Computed values

* EtOH adsorbed on bare anatase TiO2(001), coverage 0.78 per nm², intact: r²SCAN+rVV10 (remark: the real surface's reconstruction is left out; the surface is metastable, as it has a lower form; at best metastable, as a reacted form is lower in r2SCAN+rVV10; a bond of the surface opens) shortest O_ads–Ti_surf bond distance 2.10 Å, largest C-O bond length change upon adsorption 0.039 Å, largest C-H bond length change upon adsorption -0.013 Å